First-principles data

Calculations on hexagonal MoP [P6₃/mmc] with HISS yield a density of states within about 0.2 eV of the Fermi level of 0.289 states/eV per atom.

With SCAN, we obtain for tetragonal LaOsSi₃ [I4mm] (-1% biaxial strain in the (001) plane) a density of states within about 0.2 eV of the Fermi level of 0.344 states/eV per atom, an energy relative to the unstrained cell of 2.624 meV/atom and a mean in-plane stress, positive in tension of -2.351 GPa.

With r2SCAN, we obtain for monoclinic ZrTa₂B [C2/m] a volume of 17 Å³/atom.

Calculations on tetragonal Y₄Ga₂N [I4/mmm] with PET-MAD-S 1.6 (machine-learned potential) yield a lowest optical phonon at the zone centre (negative if imaginary) of 79.50 cm⁻¹.